Relaxed structures from a DFT study of these cases:
- a 2-atom Ni cluster on β-Si3N4(10-10) with 4.5 NH2 and 4.5 NH per nm²
- a single Ni adatom on β-Si3N4(10-10) with 4.5 NH2 and 4.5 NH per nm²
- a 3-atom Ni cluster on β-Si3N4(10-10) with 4.5 NH2 and 4.5 NH per nm²
- a 4-atom Ni cluster on β-Si3N4(10-10) with 4.5 NH2 and 4.5 NH per nm²
- a 5-atom Ni cluster on β-Si3N4(10-10) with 4.5 NH2 and 4.5 NH per nm²
- a 6-atom Ni cluster on β-Si3N4(10-10) with 4.5 NH2 and 4.5 NH per nm²

They can include metastable forms and reference structures, such as a clean host or a free molecule. Learned potentials proposed many of the starting structures, and made any amorphous part.

A slab (H30N54Ni2Si36, net moment 2 μB), relaxed in PBEsol with the first 48 atoms held:
122
Lattice="11.5584 0 0 -1.5723 11.451 0 0 0 27.6" pbc="T T F"
H 10.956 0.417 2
H 8.768 2.326 2
H 6.58 4.234 2
H 4.391 6.142 2
H 2.203 8.051 2
H 0.014 9.96 2
H 4.838 0.961 3.159
H 2.649 2.87 3.159
H 0.461 4.778 3.159
H 9.831 6.686 3.159
H 7.642 8.595 3.159
H 5.454 10.504 3.159
Si 10.872 0.317 3.477
Si 8.683 2.225 3.477
Si 6.495 4.134 3.477
Si 4.306 6.042 3.477
Si 2.118 7.951 3.477
Si -0.071 9.859 3.477
N 5.232 0.477 3.956
N 9.247 0.663 3.975
N 3.044 2.386 3.956
N 7.058 2.571 3.975
N 0.855 4.294 3.956
N 4.87 4.48 3.975
N 10.225 6.203 3.956
N 2.681 6.388 3.975
N 8.037 8.111 3.956
N 0.493 8.297 3.975
N 5.848 10.02 3.956
N 9.863 10.205 3.975
N 0.355 1.511 4.179
N 9.725 3.42 4.179
N 7.536 5.328 4.179
N 5.348 7.237 4.179
N 3.159 9.145 4.179
N 0.971 11.054 4.179
Si 1.998 1.186 4.629
Si -0.19 3.095 4.629
Si 9.18 5.004 4.629
Si 6.991 6.912 4.629
Si 4.803 8.82 4.629
Si 2.614 10.729 4.629
Si 6.138 1.516 4.997
Si 3.95 3.425 4.997
Si 1.761 5.333 4.997
Si -0.427 7.242 4.997
Si 8.943 9.15 4.997
Si 6.754 11.059 4.997
N 7.259 0.601 5.934
N 5.07 2.51 5.934
N 2.883 4.415 5.956
N 0.695 6.325 5.966
N 10.062 8.235 5.962
N 7.868 10.143 5.952
N 2.115 1.298 6.366
N -0.098 3.191 6.364
N 9.269 5.083 6.363
N 7.099 6.996 6.363
N 4.922 8.929 6.364
N 2.766 10.878 6.366
Si 3.239 0.361 7.334
Si 1.034 2.271 7.315
Si 10.399 4.18 7.326
Si 8.222 6.085 7.327
Si 6.033 7.995 7.313
Si 3.84 9.919 7.332
Si 7.4 0.75 7.649
Si 5.204 2.661 7.65
Si 3.01 4.55 7.686
Si 0.822 6.471 7.706
Si 10.198 8.38 7.698
Si 7.993 10.286 7.68
N 9.02 0.422 8.146
N 6.84 2.323 8.059
N 4.658 4.218 8.157
N 2.459 6.102 8.204
N 0.27 8.043 8.212
N 9.608 9.947 8.183
N 1.992 3.305 8.326
N -0.22 5.236 8.307
N 9.122 7.178 8.303
N 2.933 8.833 8.322
N 6.905 9.102 8.323
N 0.706 10.773 8.325
N 0.134 1.261 8.401
N 4.129 1.478 8.355
N 9.511 3.18 8.45
N 5.15 6.965 8.393
N 4.81 10.966 8.356
N 7.346 5.072 8.451
Si 10.069 1.586 8.896
H 3.428 2.006 8.908
Si 7.852 3.464 8.875
Si 5.691 5.403 8.89
Si 3.511 7.311 8.887
Si 1.355 9.27 8.895
H 5.435 10.352 8.909
Si -0.885 11.129 8.882
H 1.524 3.568 9.195
H 7.217 8.693 9.204
H -0.492 5.273 9.288
H 9.168 6.973 9.299
Ni 4.916 0.106 9.546
N 7.552 3.058 10.518
N 10.014 1.281 10.601
N 5.415 5.309 10.601
N 3.326 7.33 10.602
N -0.873 10.893 10.591
H 6.795 2.4 10.731
N 1.252 9.143 10.654
H 9.073 1.422 10.983
H 5.523 4.369 10.988
H 3.782 6.523 11.046
H 1.61 8.217 10.958
H 3.657 8.214 11.024
H 0.277 9.341 10.954
H 9.803 11.2 11.022
H -0.068 11.352 11.048
H 10.669 1.843 11.15
H 5.975 5.956 11.162
H 7.867 3.588 11.326
Ni 2.432 10.546 11.265

A slab (H30N54Ni2Si36, net moment 2 μB), relaxed in rev-vdW-DF2 with the first 48 atoms held:
122
Lattice="11.5584 0 0 -1.5723 11.451 0 0 0 27.6" pbc="T T F"
H 10.956 0.417 2
H 8.768 2.326 2
H 6.58 4.234 2
H 4.391 6.142 2
H 2.203 8.051 2
H 0.014 9.96 2
H 4.838 0.961 3.159
H 2.649 2.87 3.159
H 0.461 4.778 3.159
H 9.831 6.686 3.159
H 7.642 8.595 3.159
H 5.454 10.504 3.159
Si 10.872 0.317 3.477
Si 8.683 2.225 3.477
Si 6.495 4.134 3.477
Si 4.306 6.042 3.477
Si 2.118 7.951 3.477
Si -0.071 9.859 3.477
N 5.232 0.477 3.956
N 9.247 0.663 3.975
N 3.044 2.386 3.956
N 7.058 2.571 3.975
N 0.855 4.294 3.956
N 4.87 4.48 3.975
N 10.225 6.203 3.956
N 2.681 6.388 3.975
N 8.037 8.111 3.956
N 0.493 8.297 3.975
N 5.848 10.02 3.956
N 9.863 10.205 3.975
N 0.355 1.511 4.179
N 9.725 3.42 4.179
N 7.536 5.328 4.179
N 5.348 7.237 4.179
N 3.159 9.145 4.179
N 0.971 11.054 4.179
Si 1.998 1.186 4.629
Si -0.19 3.095 4.629
Si 9.18 5.004 4.629
Si 6.991 6.912 4.629
Si 4.803 8.82 4.629
Si 2.614 10.729 4.629
Si 6.138 1.516 4.997
Si 3.95 3.425 4.997
Si 1.761 5.333 4.997
Si -0.427 7.242 4.997
Si 8.943 9.15 4.997
Si 6.754 11.059 4.997
N 7.255 0.595 5.936
N 5.065 2.503 5.937
N 2.878 4.409 5.959
N 0.692 6.324 5.967
N 10.061 8.234 5.967
N 7.868 10.14 5.958
N 2.107 1.292 6.37
N -0.1 3.184 6.369
N 9.273 5.08 6.369
N 7.099 6.99 6.37
N 4.923 8.918 6.37
N 2.76 10.866 6.377
Si 3.233 0.365 7.335
Si 1.032 2.272 7.328
Si 10.403 4.178 7.339
Si 8.224 6.08 7.34
Si 6.039 7.989 7.33
Si 3.848 9.909 7.336
Si 7.406 0.754 7.653
Si 5.213 2.665 7.653
Si 3.016 4.553 7.692
Si 0.829 6.472 7.709
Si 10.199 8.379 7.709
Si 8.002 10.286 7.691
N 6.854 2.334 8.051
N 9.025 0.425 8.151
N 4.666 4.223 8.153
N 2.47 6.113 8.196
N 0.279 8.048 8.213
N 9.623 9.955 8.194
N 1.997 3.308 8.326
N -0.213 5.241 8.313
N 9.133 7.17 8.317
N 6.923 9.094 8.329
N 0.141 1.269 8.43
N 4.157 1.459 8.357
N 5.158 6.972 8.43
N 2.947 8.852 8.367
N 0.729 10.787 8.367
N 4.799 10.98 8.357
N 9.52 3.183 8.475
N 7.35 5.074 8.475
Si 10.069 1.586 8.918
Si 7.856 3.465 8.897
Si 5.693 5.402 8.917
Si 3.512 7.312 8.911
Si 1.351 9.263 8.915
Si -0.875 11.136 8.909
H 3.495 1.946 8.976
H 5.382 10.392 8.97
H 7.179 8.723 9.245
H 1.629 3.468 9.264
H -0.362 5.193 9.32
H 9.203 6.933 9.306
Ni 4.983 0.17 9.702
N 7.521 3.056 10.531
N 9.987 1.259 10.619
N 5.389 5.265 10.62
N 3.292 7.275 10.625
N -0.876 10.902 10.621
H 6.844 2.315 10.741
N 1.265 9.155 10.681
H 9.043 1.329 11.001
H 5.536 4.325 10.99
H 1.6 8.227 10.989
H 0.298 9.344 10.992
H 3.682 6.429 11.05
H 3.661 8.11 11.102
H 9.789 11.155 11.053
H -0.102 11.38 11.105
H 10.615 1.812 11.206
H 5.891 5.928 11.214
H 7.904 3.506 11.357
Ni 2.48 10.562 11.4

A slab (H30N54Ni3Si36, net moment 2 μB), relaxed in r2SCAN+rVV10 with the first 48 atoms held:
123
Lattice="11.5584 0 0 -1.5723 11.451 0 0 0 27.6" pbc="T T F"
H 10.956 0.417 2
H 8.768 2.326 2
H 6.58 4.234 2
H 4.391 6.142 2
H 2.203 8.051 2
H 0.014 9.96 2
H 4.838 0.961 3.159
H 2.649 2.87 3.159
H 0.461 4.778 3.159
H 9.831 6.686 3.159
H 7.642 8.595 3.159
H 5.454 10.504 3.159
Si 10.872 0.317 3.477
Si 8.683 2.225 3.477
Si 6.495 4.134 3.477
Si 4.306 6.042 3.477
Si 2.118 7.951 3.477
Si -0.071 9.859 3.477
N 5.232 0.477 3.956
N 9.247 0.663 3.975
N 3.044 2.386 3.956
N 7.058 2.571 3.975
N 0.855 4.294 3.956
N 4.87 4.48 3.975
N 10.225 6.203 3.956
N 2.681 6.388 3.975
N 8.037 8.111 3.956
N 0.493 8.297 3.975
N 5.848 10.02 3.956
N 9.863 10.205 3.975
N 0.355 1.511 4.179
N 9.725 3.42 4.179
N 7.536 5.328 4.179
N 5.348 7.237 4.179
N 3.159 9.145 4.179
N 0.971 11.054 4.179
Si 1.998 1.186 4.629
Si -0.19 3.095 4.629
Si 9.18 5.004 4.629
Si 6.991 6.912 4.629
Si 4.803 8.82 4.629
Si 2.614 10.729 4.629
Si 6.138 1.516 4.997
Si 3.95 3.425 4.997
Si 1.761 5.333 4.997
Si -0.427 7.242 4.997
Si 8.943 9.15 4.997
Si 6.754 11.059 4.997
N 7.258 0.591 5.949
N 0.684 6.318 5.95
N 10.056 8.227 5.93
N 7.871 10.141 5.939
N 5.067 2.505 5.954
N 2.88 4.417 5.959
N 2.097 1.271 6.352
N -0.09 3.177 6.353
N 9.294 5.101 6.354
N 7.127 7.044 6.369
N 4.905 8.927 6.359
N 2.706 10.823 6.356
Si 3.208 0.35 7.314
Si 1.029 2.252 7.305
Si 10.399 4.161 7.304
Si 8.214 6.073 7.304
Si 6.021 7.995 7.309
Si 3.823 9.9 7.309
Si 10.19 8.36 7.642
Si 7.385 0.717 7.676
Si 5.178 2.63 7.686
Si 2.997 4.544 7.694
Si 0.805 6.443 7.677
Si 7.996 10.297 7.657
N 0.246 8.023 8.127
N 9.622 9.922 8.085
N 9.025 0.401 8.173
N 6.812 2.269 8.16
N 4.634 4.205 8.194
N 2.427 6.117 8.185
N 4.145 1.403 8.293
N 1.94 3.329 8.283
N 7.306 5.021 8.326
N -0.268 5.25 8.297
N 5.095 6.953 8.322
N 9.142 7.141 8.322
N 6.944 9.071 8.33
N 4.785 10.931 8.297
N 0.138 1.213 8.358
N 9.487 3.139 8.354
N 2.916 8.882 8.374
N 0.74 10.783 8.402
Si 7.855 3.467 8.83
Si -0.911 11.091 8.848
Si 10.088 1.603 8.894
Si 5.705 5.423 8.853
Si 3.491 7.311 8.866
Si 1.285 9.196 8.86
H 9.671 6.581 8.989
H 6.306 9.515 8.989
H -0.095 4.934 9.242
H 4.395 11.118 9.211
H 3.854 1.486 9.255
H 1.837 3.229 9.283
Ni 8.089 8.143 9.789
N 7.603 3.362 10.527
N 1.168 8.863 10.545
N -1.217 10.83 10.5
N 10.117 1.681 10.593
N 5.653 5.379 10.609
N 3.518 7.128 10.574
H 9.779 10.022 10.786
H 5.946 4.46 10.939
H 4.713 5.613 10.938
H 0.225 8.719 10.887
H 7.474 2.469 10.974
H 2.649 7.412 11.012
H 4.308 7.587 11.029
H 10.403 0.868 11.114
H 9.477 2.282 11.08
H 7.996 4.066 11.145
Ni 6.931 6.738 11.148
H 1.656 9.482 11.18
H -0.672 11.218 11.253
Ni 8.322 8.305 11.946

A slab (H30N54Ni3Si36, net moment 2 μB), relaxed in r2SCAN+rVV10 with the first 48 atoms held:
123
Lattice="11.5584 0 0 -1.5723 11.451 0 0 0 27.6" pbc="T T F"
H 10.956 0.417 2
H 8.768 2.326 2
H 6.58 4.234 2
H 4.391 6.142 2
H 2.203 8.051 2
H 0.014 9.96 2
H 4.838 0.961 3.159
H 2.649 2.87 3.159
H 0.461 4.778 3.159
H 9.831 6.686 3.159
H 7.642 8.595 3.159
H 5.454 10.504 3.159
Si 10.872 0.317 3.477
Si 8.683 2.225 3.477
Si 6.495 4.134 3.477
Si 4.306 6.042 3.477
Si 2.118 7.951 3.477
Si -0.071 9.859 3.477
N 5.232 0.477 3.956
N 9.247 0.663 3.975
N 3.044 2.386 3.956
N 7.058 2.571 3.975
N 0.855 4.294 3.956
N 4.87 4.48 3.975
N 10.225 6.203 3.956
N 2.681 6.388 3.975
N 8.037 8.111 3.956
N 0.493 8.297 3.975
N 5.848 10.02 3.956
N 9.863 10.205 3.975
N 0.355 1.511 4.179
N 9.725 3.42 4.179
N 7.536 5.328 4.179
N 5.348 7.237 4.179
N 3.159 9.145 4.179
N 0.971 11.054 4.179
Si 1.998 1.186 4.629
Si -0.19 3.095 4.629
Si 9.18 5.004 4.629
Si 6.991 6.912 4.629
Si 4.803 8.82 4.629
Si 2.614 10.729 4.629
Si 6.138 1.516 4.997
Si 3.95 3.425 4.997
Si 1.761 5.333 4.997
Si -0.427 7.242 4.997
Si 8.943 9.15 4.997
Si 6.754 11.059 4.997
N 7.257 0.594 5.933
N 5.062 2.506 5.925
N 2.868 4.409 5.945
N 10.06 8.233 5.944
N 7.866 10.134 5.937
N 0.69 6.326 5.953
N 2.118 1.293 6.369
N -0.099 3.175 6.359
N 9.281 5.081 6.352
N 7.103 6.989 6.362
N 4.923 8.913 6.366
N 2.76 10.862 6.376
Si 3.253 0.382 7.329
Si 1.026 2.265 7.311
Si 10.383 4.16 7.317
Si 8.199 6.035 7.323
Si 6.039 7.978 7.313
Si 3.868 9.918 7.323
Si 5.22 2.687 7.633
Si 7.414 0.761 7.653
Si 2.989 4.559 7.665
Si 0.806 6.456 7.678
Si 10.171 8.34 7.666
Si 7.993 10.261 7.655
N 9.048 0.389 8.115
N 6.842 2.327 8.064
N 4.622 4.237 8.107
N 9.621 9.917 8.136
N 2.44 6.128 8.164
N 0.246 8.03 8.177
N 1.97 3.32 8.303
N -0.234 5.241 8.278
N 9.119 7.139 8.298
N 6.939 9.066 8.306
N 4.789 10.993 8.322
N 0.142 1.237 8.398
N 4.163 1.473 8.353
N 9.527 3.162 8.42
N 7.322 5.026 8.397
N 5.151 6.953 8.397
N 2.955 8.874 8.371
N 0.755 10.791 8.373
Si 10.04 1.599 8.841
Si 5.712 5.356 8.831
Si 1.325 9.214 8.841
Si -0.892 11.105 8.819
H 3.48 1.97 8.924
Si 3.521 7.295 8.858
H 7.317 8.604 9.123
H 5.252 10.486 9.07
H 1.571 3.512 9.211
Si 7.929 3.486 9.203
H 9.43 6.72 9.164
H -0.348 5.141 9.277
Ni 5.869 1.445 9.78
N -1.143 10.892 10.526
N 9.907 1.47 10.606
N 5.552 5.117 10.584
N 3.463 7.06 10.571
N 1.284 8.97 10.557
Ni 7.974 1.667 10.667
H 8.396 5.472 10.74
N 8.37 4.456 10.759
H 10.062 9.996 10.829
Ni 6.509 3.398 10.867
H 4.577 5.225 10.858
H 2.568 7.361 10.948
H 10.377 0.631 10.953
H 0.371 8.961 10.983
H 10.357 2.26 11.064
H 6.062 5.821 11.113
H 4.185 7.566 11.072
H 1.884 9.589 11.09
H -0.458 11.243 11.18
H 9.005 4.098 11.459

A slab (H30N54Ni3Si36, net moment 2 μB), relaxed in r2SCAN+rVV10 with the first 48 atoms held:
123
Lattice="11.5584 0 0 -1.5723 11.451 0 0 0 27.6" pbc="T T F"
H 10.956 0.417 2
H 8.768 2.326 2
H 6.58 4.234 2
H 4.391 6.142 2
H 2.203 8.051 2
H 0.014 9.96 2
H 4.838 0.961 3.159
H 2.649 2.87 3.159
H 0.461 4.778 3.159
H 9.831 6.686 3.159
H 7.642 8.595 3.159
H 5.454 10.504 3.159
Si 10.872 0.317 3.477
Si 8.683 2.225 3.477
Si 6.495 4.134 3.477
Si 4.306 6.042 3.477
Si 2.118 7.951 3.477
Si -0.071 9.859 3.477
N 5.232 0.477 3.956
N 9.247 0.663 3.975
N 3.044 2.386 3.956
N 7.058 2.571 3.975
N 0.855 4.294 3.956
N 4.87 4.48 3.975
N 10.225 6.203 3.956
N 2.681 6.388 3.975
N 8.037 8.111 3.956
N 0.493 8.297 3.975
N 5.848 10.02 3.956
N 9.863 10.205 3.975
N 0.355 1.511 4.179
N 9.725 3.42 4.179
N 7.536 5.328 4.179
N 5.348 7.237 4.179
N 3.159 9.145 4.179
N 0.971 11.054 4.179
Si 1.998 1.186 4.629
Si -0.19 3.095 4.629
Si 9.18 5.004 4.629
Si 6.991 6.912 4.629
Si 4.803 8.82 4.629
Si 2.614 10.729 4.629
Si 6.138 1.516 4.997
Si 3.95 3.425 4.997
Si 1.761 5.333 4.997
Si -0.427 7.242 4.997
Si 8.943 9.15 4.997
Si 6.754 11.059 4.997
N 7.251 0.596 5.935
N 5.058 2.5 5.945
N 0.69 6.325 5.949
N 10.055 8.224 5.934
N 7.874 10.136 5.921
N 2.879 4.418 5.951
N 2.082 1.262 6.362
N -0.093 3.171 6.354
N 9.293 5.085 6.36
N 7.12 7.024 6.368
N 4.946 8.959 6.375
N 2.717 10.83 6.366
Si 3.212 0.36 7.316
Si 1.001 2.24 7.325
Si 10.403 4.146 7.32
Si 8.225 6.072 7.307
Si 6.054 8.022 7.325
Si 3.856 9.926 7.323
Si 10.189 8.351 7.647
Si 8.043 10.309 7.627
Si 7.407 0.764 7.654
Si 5.179 2.645 7.667
Si 2.991 4.549 7.677
Si 0.816 6.442 7.673
N 9.043 0.414 8.062
N 6.817 2.328 8.119
N 0.252 8.018 8.142
N 9.664 9.928 8.089
N 4.625 4.215 8.162
N 2.447 6.13 8.176
N 4.16 1.41 8.297
N 1.947 3.332 8.274
N -0.245 5.248 8.293
N 9.128 7.159 8.313
N 7.013 9.075 8.346
N 4.798 10.982 8.325
N 0.13 1.238 8.419
N 9.524 3.158 8.418
N 7.331 5.047 8.378
N 5.146 6.967 8.357
N 2.939 8.889 8.376
N 0.755 10.791 8.422
Si 7.903 3.46 8.837
Si 5.703 5.389 8.839
Si 1.3 9.201 8.835
Si -0.913 11.129 8.826
Si 3.524 7.315 8.856
H 7.609 8.466 8.908
H 9.544 6.665 9.092
H 4.245 11.35 9.091
H 3.797 1.572 9.226
Si 10.06 1.628 9.201
H -0.05 4.896 9.221
H 1.81 3.284 9.274
Ni 6.745 10.751 9.781
N 1.163 8.886 10.532
N 7.767 3.293 10.598
N 5.643 5.161 10.559
N 3.517 7.104 10.573
N -1.16 10.886 10.575
Ni 8.241 1.416 10.662
N 10.947 2.181 10.776
H 0.391 2.344 10.769
H -1.156 9.903 10.817
Ni 10.16 0.226 10.871
H 6.847 3.603 10.927
H 4.718 5.38 10.923
H 0.353 8.405 10.885
H 2.643 7.429 10.975
H 4.27 7.611 11.027
H 8.456 3.858 11.089
H 6.296 5.759 11.055
H 1.548 9.515 11.22
H -0.463 11.339 11.161
H 10.499 2.776 11.461

A slab (H30N54Ni3Si36, net moment 2 μB), relaxed in r2SCAN+rVV10 with the first 48 atoms held:
123
Lattice="11.5584 0 0 -1.5723 11.451 0 0 0 27.6" pbc="T T F"
H 10.956 0.417 2
H 8.768 2.326 2
H 6.58 4.234 2
H 4.391 6.142 2
H 2.203 8.051 2
H 0.014 9.96 2
H 4.838 0.961 3.159
H 2.649 2.87 3.159
H 0.461 4.778 3.159
H 9.831 6.686 3.159
H 7.642 8.595 3.159
H 5.454 10.504 3.159
Si 10.872 0.317 3.477
Si 8.683 2.225 3.477
Si 6.495 4.134 3.477
Si 4.306 6.042 3.477
Si 2.118 7.951 3.477
Si -0.071 9.859 3.477
N 5.232 0.477 3.956
N 9.247 0.663 3.975
N 3.044 2.386 3.956
N 7.058 2.571 3.975
N 0.855 4.294 3.956
N 4.87 4.48 3.975
N 10.225 6.203 3.956
N 2.681 6.388 3.975
N 8.037 8.111 3.956
N 0.493 8.297 3.975
N 5.848 10.02 3.956
N 9.863 10.205 3.975
N 0.355 1.511 4.179
N 9.725 3.42 4.179
N 7.536 5.328 4.179
N 5.348 7.237 4.179
N 3.159 9.145 4.179
N 0.971 11.054 4.179
Si 1.998 1.186 4.629
Si -0.19 3.095 4.629
Si 9.18 5.004 4.629
Si 6.991 6.912 4.629
Si 4.803 8.82 4.629
Si 2.614 10.729 4.629
Si 6.138 1.516 4.997
Si 3.95 3.425 4.997
Si 1.761 5.333 4.997
Si -0.427 7.242 4.997
Si 8.943 9.15 4.997
Si 6.754 11.059 4.997
N 7.252 0.591 5.948
N 0.684 6.32 5.947
N 10.057 8.229 5.93
N 7.87 10.136 5.93
N 5.069 2.506 5.957
N 2.879 4.417 5.956
N 2.093 1.266 6.357
N -0.08 3.177 6.357
N 9.302 5.101 6.358
N 7.133 7.046 6.367
N 4.908 8.929 6.357
N 2.705 10.82 6.356
Si 3.214 0.353 7.316
Si 1.034 2.256 7.317
Si 10.412 4.164 7.309
Si 8.221 6.079 7.305
Si 6.023 7.994 7.304
Si 3.827 9.902 7.308
Si 10.199 8.37 7.641
Si 8 10.287 7.642
Si 7.379 0.727 7.674
Si 5.195 2.641 7.69
Si 3.004 4.551 7.689
Si 0.812 6.455 7.672
N 9.023 0.388 8.126
N 0.255 8.037 8.124
N 9.631 9.938 8.074
N 6.833 2.287 8.176
N 4.639 4.214 8.188
N 2.433 6.126 8.17
N 4.151 1.417 8.283
N 1.943 3.342 8.287
N 7.31 5.029 8.318
N -0.262 5.263 8.297
N 5.101 6.956 8.32
N 9.153 7.149 8.324
N 6.949 9.069 8.322
N 4.785 10.94 8.294
N 0.146 1.238 8.412
N 9.518 3.137 8.376
N 2.929 8.886 8.38
N 0.75 10.794 8.414
Si 10.054 1.569 8.864
Si 7.88 3.492 8.863
Si 5.712 5.429 8.851
Si 3.497 7.311 8.862
Si 1.299 9.204 8.866
Si -0.903 11.095 8.864
H 9.694 6.581 8.975
H 6.318 9.51 8.988
H -0.024 4.911 9.215
H 4.453 11.071 9.239
H 4.019 1.355 9.283
H 2.012 3.113 9.268
Ni 8.093 8.158 9.785
N -1.174 10.769 10.506
N 9.743 1.426 10.551
N 7.689 3.484 10.569
N 5.669 5.367 10.605
N 3.519 7.101 10.565
N 1.21 8.869 10.552
H 9.725 10.034 10.785
H 9.82 0.479 10.906
H 6.013 4.461 10.935
H 4.723 5.561 10.942
H 0.266 8.848 10.919
H 8.09 2.661 11.006
H 8.03 4.33 11.029
H 2.649 7.37 11.01
H 4.311 7.545 11.033
Ni 6.887 6.787 11.135
H 10.272 2.038 11.16
H 1.778 9.448 11.158
H -0.748 11.244 11.284
Ni 8.243 8.378 11.941

A slab (H30N54Ni3Si36, net moment 2 μB), relaxed in PBEsol with the first 48 atoms held:
123
Lattice="11.5584 0 0 -1.5723 11.451 0 0 0 27.6" pbc="T T F"
H 10.956 0.417 2
H 8.768 2.326 2
H 6.58 4.234 2
H 4.391 6.142 2
H 2.203 8.051 2
H 0.014 9.96 2
H 4.838 0.961 3.159
H 2.649 2.87 3.159
H 0.461 4.778 3.159
H 9.831 6.686 3.159
H 7.642 8.595 3.159
H 5.454 10.504 3.159
Si 10.872 0.317 3.477
Si 8.683 2.225 3.477
Si 6.495 4.134 3.477
Si 4.306 6.042 3.477
Si 2.118 7.951 3.477
Si -0.071 9.859 3.477
N 5.232 0.477 3.956
N 9.247 0.663 3.975
N 3.044 2.386 3.956
N 7.058 2.571 3.975
N 0.855 4.294 3.956
N 4.87 4.48 3.975
N 10.225 6.203 3.956
N 2.681 6.388 3.975
N 8.037 8.111 3.956
N 0.493 8.297 3.975
N 5.848 10.02 3.956
N 9.863 10.205 3.975
N 0.355 1.511 4.179
N 9.725 3.42 4.179
N 7.536 5.328 4.179
N 5.348 7.237 4.179
N 3.159 9.145 4.179
N 0.971 11.054 4.179
Si 1.998 1.186 4.629
Si -0.19 3.095 4.629
Si 9.18 5.004 4.629
Si 6.991 6.912 4.629
Si 4.803 8.82 4.629
Si 2.614 10.729 4.629
Si 6.138 1.516 4.997
Si 3.95 3.425 4.997
Si 1.761 5.333 4.997
Si -0.427 7.242 4.997
Si 8.943 9.15 4.997
Si 6.754 11.059 4.997
N 7.259 0.596 5.94
N 5.063 2.508 5.931
N 7.871 10.137 5.94
N 2.868 4.41 5.95
N 0.694 6.331 5.958
N 10.066 8.239 5.951
N 2.119 1.294 6.375
N -0.093 3.179 6.364
N 9.289 5.09 6.357
N 7.111 6.999 6.367
N 4.93 8.92 6.374
N 2.765 10.867 6.383
Si 3.263 0.393 7.341
Si 1.033 2.273 7.325
Si 10.398 4.174 7.326
Si 8.212 6.054 7.333
Si 6.049 7.99 7.329
Si 3.879 9.931 7.338
Si 5.228 2.703 7.647
Si 7.431 0.775 7.667
Si 2.997 4.572 7.672
Si 0.82 6.472 7.687
Si 10.184 8.355 7.677
Si 8.005 10.272 7.661
N 6.875 2.366 8.04
N 9.07 0.405 8.112
N 4.633 4.258 8.111
N 2.453 6.143 8.177
N 0.261 8.047 8.19
N 9.635 9.933 8.151
N 1.987 3.323 8.322
N -0.228 5.261 8.294
N 9.122 7.161 8.326
N 6.951 9.077 8.337
N 0.153 1.258 8.436
N 4.172 1.484 8.371
N 7.343 5.046 8.421
N 5.17 6.965 8.428
N 2.971 8.889 8.401
N 0.77 10.809 8.408
N 4.808 11.002 8.353
N 9.549 3.188 8.454
Si -0.881 11.122 8.85
Si 10.041 1.614 8.881
H 3.469 2.002 8.924
Si 5.727 5.36 8.866
Si 3.538 7.305 8.889
Si 1.339 9.228 8.871
H 5.341 10.445 9.035
H 9.497 6.684 9.149
H 7.423 8.546 9.075
H 1.586 3.509 9.241
Si 7.938 3.5 9.202
H -0.311 5.126 9.301
Ni 5.913 1.428 9.664
N 9.902 1.451 10.648
Ni 7.982 1.649 10.614
N 5.543 5.096 10.619
N 3.465 7.057 10.607
N 1.296 8.964 10.594
N -1.145 10.907 10.565
Ni 6.496 3.376 10.815
N 8.317 4.424 10.805
H 8.349 5.452 10.8
H 4.556 5.26 10.879
H 10.062 9.998 10.861
H 10.414 0.604 10.966
H 2.556 7.395 10.961
H 0.364 8.967 11.007
H 10.337 2.249 11.126
H 4.191 7.578 11.106
H 1.889 9.606 11.126
H 6.086 5.774 11.168
H -0.444 11.256 11.219
H 8.949 4.045 11.511
